Calculated properties

PBE+D3(BJ) run on α-V2O5 (space group Pmmn), sheet, 1 layer finished: ionisation energy = 8.8 eV
PBEsol run on In2AlSb3 (space group P3m1, trigonal), (11-20)-oriented surface, 9.1 Å film finished: ionisation energy = 4.7 eV
PBEsol+D3(BJ) run on In2TeSe (space group R3m, rhombohedral), 2D slab, 1 layer (remark: doubtful) finished: ionisation energy = 5.3 eV
PBE+D3(BJ) run on InGaN2 (space group P3m1, trigonal), (11-20)-oriented surface, 10.1 Å film finished: ionisation energy = 5.4 eV
PBEsol run on InGa4Sb5 (space group R3m, rhombohedral), (11-20)-oriented surface, 4.5 Å film finished: ionisation energy = 4.8 eV
revPBE run on 3C-silicon carbide, (110)-oriented surface, 13.9 Å film, hydrogen-capped finished: ionisation energy = 5.0 eV
B3LYP run on monoclinic copper germanium sulfide, (010)-oriented surface, 17.0 Å film finished: ionisation energy = 5.9 eV
r2SCAN run on PbSnSSe (space group P3m1, trigonal), (11-20)-oriented surface, 4.1 Å film finished: ionisation energy = 5.0 eV
PBE run on GaAlAs2 (space group Pmc2_1, orthorhombic), (010)-oriented surface, 6.9 Å film finished: ionisation energy = 5.1 eV
LDA run on BiSbS3 (space group C2/m, monoclinic), 2D slab, 2 layers finished: ionisation energy = 5.7 eV
PBE run on HgSO4, Au substituting for Hg in a sheet, 1 in 4 finished: ionisation energy = 7.1 eV
PBE run on rock-salt lead(II) telluride, (001)-oriented surface, 9.6 Å film finished: ionisation energy = 4.7 eV; vs experiment: PbTe (Fm-3m): ionisation energy = 5 eV (photoemission threshold)
PBE run on ε-Bi2O3 (space group Pccn), (001) surface, 11.2 Å film finished: ionisation energy = 5.5 eV
HSE06@PBE run on indium monoselenide (InSe) (space group R3m, rhombohedral), 2D slab, 3 layers finished: ionisation energy = 5.8 eV
rev-vdW-DF2 run on tetragonal stannous oxide, 2D slab, 4 layers finished: ionisation energy = 4.4 eV; vs experiment: SnO (P4/nmm): ionisation energy = 4.65 eV (film, p-type, measured in air, photoelectron spectroscopy in air)
r²SCAN+D3(BJ) run on Na2Be2O3 (space group P21/c), (001) surface, 7.4 Å film finished: ionisation energy = 4.9 eV